Calculated properties

Hg2SiGeO6 in R-3 | PBEsol+D3 | m_h* (harmonic average over directions): 2.079 m0
orthorhombic FeOs3In12 in Amm2 | TM (remark: doubtful: the gap is so narrow that the bands may be inverted) | m_h* (harmonic average over directions): 0.684 m0
tetragonal Ga2TeSe4 in I4/m | GGA-PBEsol | m_h* (harmonic average over directions): 0.894 m0 | modulus of rigidity (Hill average): 21.17 GPa | E_Hill: 48.67 GPa | elastic constant C11: 51.64 GPa | elastic constant C12: -4.46 GPa | elastic constant C13: 10.88 GPa
Cu2CdGeSe3S in Cm | r²SCAN | m_h* (harmonic average over directions): 0.221 m0 | median optical transition energy: 3.671 eV | energy of mixing ΔE_mix (reference states: Cu2CdGeSe4 and Cu2CdGeS4, both in space group I-42m): 2.939 meV atom⁻¹